Calculated properties

Calculations on the reaction MoCl₅(g) + 5/3 NH₃(g) → Mo(s) + 5/6 N₂(g) + 5 HCl(g) with optB88-vdW//rev-vdW-DF2 (remark: this method missed its lab check, putting depositions too far uphill) yield a ΔEel for the reaction of 2.31 eV, a ΔG_rxn (200 °C, each gas at 1 bar) of -0.11 eV, a ΔG_rxn (300 °C, each gas at 1 bar) of -0.51 eV and a ΔG_rxn (400 °C, each gas at 1 bar) of -0.92 eV.